HgBa2Ca2Cu3O8 (P4/mmm): calculated and measured properties

### Lattice constant c
| source | value | notes |
|---|---|---|
| PBEsol | 15.87 Å | calculated |
| PBE | 16.28 Å | calculated |
| expt. | 15.818 Å | tetragonal, unspecified oxygen excess |
| expt. | 15.85 Å | oxygen content 8+δ |

### Lattice constant a
| source | value | notes |
|---|---|---|
| PBE | 3.902 Å | calculated |
| PBEsol | 3.836 Å | calculated |
| expt. | 3.853 Å | Hg-1223 |
| expt. | 3.85 Å | Hg-1223 |
| expt. | 3.86 Å | tetragonal, with unspecified excess oxygen |